{"formula": "CH3 on bare C54-phase TiSi2(001)", "case": "molecular adsorbate, areal density 0.64 nm⁻²", "xc": "r²SCAN+rVV10", "remark": "the thin slab distorts; the surface is metastable, as it has a lower form", "shortest bond from adsorbate C to surface Si [Å]": 1.95, "largest change in C-H bond length on adsorption [Å]": 0.038}
{"formula": "cyclo[C(CH2CH3)(SiH3)CHCHCHCH] adsorbed on Ni/Si-terminated NiSi(111)", "xc": "rev-vdW-DF2", "remark": "some starts fell apart, so it may be short-lived", "shortest bond from adsorbate C to surface Si [Å]": 1.90, "shortest bond from adsorbate C to surface Ni [Å]": 2.11, "longest C-C bond length within the adsorbate [Å]": 1.55, "C-Si bond length within the adsorbate [Å]": 1.93, "longest Si-H bond length within the adsorbate [Å]": 1.50}
{"formula": "CH3CH2CH2* on the Si-terminated hexagonal MoSi2(10-11) surface", "xc": "rev-vdW-DF2", "shortest bond from adsorbate C to surface Si [Å]": 1.91, "longest C-C bond length within the adsorbate [Å]": 1.54}
{"formula": "EtCp adsorbed on Co/Si-terminated CoSi2(110)", "xc": "rev-vdW-DF2", "shortest bond from adsorbate C to surface Si [Å]": 2.12, "shortest bond from adsorbate C to surface Co [Å]": 2.29, "longest C-C bond length within the adsorbate [Å]": 1.53}